Calculated properties

## TiMnCo2Ir2In2 [P-4m2]
r2SCAN results
first-neighbor distance r(Ir–In): 2.67 Å
first-neighbor distance r(Ti–Ir): 2.67 Å
first-neighbor distance r(Co–In): 2.68 Å
first-neighbor distance r(Mn–Co): 2.68 Å

## La$_{2}$Cu$_{5}$Si$_{3}$ [Ibam, no. 72]
r2SCAN results
first-neighbor distance r(Cu–Si): 2.38 Å
first-neighbor distance r(La–Cu): 3.13 Å

## Ag$_{5}$Au$_{4}$Al$_{2}$ [P2/m, no. 10]
r2SCAN results
first-neighbor distance r(Au–Al): 2.57 Å
first-neighbor distance r(Ag–Al): 2.75 Å
NN Ag–Ag separation: 2.80 Å

## Ba$_{2}$Au$_{2}$Ga [C2/m, no. 12]
r2SCAN results
first-neighbor distance r(Au–Ga): 2.58 Å
first-neighbor distance r(Ba–Au): 3.36 Å
first-neighbor distance r(Ba–Ga): 3.43 Å

## FeSn(PO$_{4}$)$_{2}$ [P2$_{1}$/m, no. 11]
r2SCAN+U results
first-neighbor distance r(P–O): 1.50 Å
first-neighbor distance r(Fe–O): 1.98 Å
first-neighbor distance r(Sn–O): 1.99 Å

## Rb2KBP2 [C2/c]
r2SCAN+rVV10 results
first-neighbor distance r(B–P): 1.77 Å
first-neighbor distance r(Rb–B): 3.17 Å
first-neighbor distance r(K–B): 3.34 Å

## Ni$_{4}$PtZn$_{3}$ [Pmma, no. 51]
r2SCAN results
first-neighbor distance r(Ni–Zn): 2.47 Å
first-neighbor distance r(Ni–Pt): 2.56 Å

## Ca$_{2}$AgOsO$_{6}$ [R3, no. 146]
r2SCAN results
first-neighbor distance r(Os–O): 1.86 Å
first-neighbor distance r(Ag–O): 2.23 Å
first-neighbor distance r(Ca–O): 2.26 Å

## Tl2GaPaCl8 [P2/m]
r2SCAN+rVV10 results
first-neighbor distance r(Pa–Cl): 2.55 Å
first-neighbor distance r(Ga–Cl): 2.80 Å
first-neighbor distance r(Tl–Cl): 2.91 Å

## TiCoGe [Pnma, no. 62]
r2SCAN results
first-neighbor distance r(Co–Ge): 2.34 Å
first-neighbor distance r(Ti–Co): 2.63 Å

## Rb$_{2}$SnCl$_{2}$F$_{2}$ [I4/mmm, no. 139]
r2SCAN+rVV10 results
first-neighbor distance r(Sn–F): 2.34 Å
first-neighbor distance r(Sn–Cl): 2.85 Å
first-neighbor distance r(Rb–F): 3.21 Å

## C$_{12}$H$_{14}$N$_{2}$O$_{3}$S$_{3}$ [P$\bar{1}$, no. 2]
r2SCAN+rVV10 results
first-neighbor distance r(C–H): 1.09 Å
first-neighbor distance r(C–N): 1.31 Å
NN C–C separation: 1.36 Å
first-neighbor distance r(C–O): 1.38 Å
first-neighbor distance r(O–S): 1.43 Å
first-neighbor distance r(C–S): 1.73 Å

## MgZr5Ru4 [P4/mmm]
r2SCAN results
first-neighbor distance r(Zr–Ru): 2.81 Å
first-neighbor distance r(Mg–Zr): 3.05 Å

## Au$_{3}$GaSi [Cmcm, no. 63]
r2SCAN results
first-neighbor distance r(Au–Si): 2.39 Å
first-neighbor distance r(Au–Ga): 2.66 Å

## NaTl2CeI6 [R3]
r2SCAN+U results
first-neighbor distance r(Ce–I): 3.14 Å
first-neighbor distance r(Na–I): 3.19 Å
first-neighbor distance r(Tl–I): 3.53 Å

## Ti$_{3}$FeNi$_{12}$ [P4/mmm, no. 123]
r2SCAN results
first-neighbor distance r(Fe–Ni): 2.48 Å
NN Ni–Ni separation: 2.48 Å
first-neighbor distance r(Ti–Ni): 2.51 Å

## Ac$_{2}$NiMnO$_{6}$ [C2/m, no. 12]
r2SCAN+U results
first-neighbor distance r(Mn–O): 1.91 Å
first-neighbor distance r(Ni–O): 2.03 Å
first-neighbor distance r(Ac–O): 2.62 Å

## K5Pb2S5 [C2/m]
r2SCAN+rVV10 results
first-neighbor distance r(Pb–S): 2.56 Å
first-neighbor distance r(K–S): 3.07 Å

## Li2PaPuCl8 [P-1]
r2SCAN+rVV10 results
first-neighbor distance r(Li–Cl): 2.32 Å
first-neighbor distance r(Pa–Cl): 2.65 Å
first-neighbor distance r(Pu–Cl): 2.77 Å

## Pt$_{2}$AuBi$_{4}$ [Fd$\bar{3}$m, no. 227]
r2SCAN+rVV10 results
first-neighbor distance r(Au–Bi): 2.76 Å
first-neighbor distance r(Pt–Bi): 2.76 Å

## CrRuRhGa [F-43m]
r2SCAN results
first-neighbor distance r(Cr–Rh): 2.59 Å
first-neighbor distance r(Cr–Ru): 2.59 Å
first-neighbor distance r(Ru–Ga): 2.59 Å

## BaAg$_{2}$In$_{2}$ [Pnma, no. 62]
r2SCAN results
first-neighbor distance r(Ag–In): 2.78 Å
first-neighbor distance r(Ba–Ag): 3.31 Å

## MgCo$_{2}$Sn$_{2}$ [Pmmn, no. 59]
r2SCAN results
first-neighbor distance r(Co–Sn): 2.56 Å
first-neighbor distance r(Mg–Co): 2.64 Å

## LaCuAl$_{2}$Si [I4mm, no. 107]
r2SCAN results
first-neighbor distance r(Cu–Si): 2.37 Å
first-neighbor distance r(Cu–Al): 2.46 Å
first-neighbor distance r(La–Si): 3.14 Å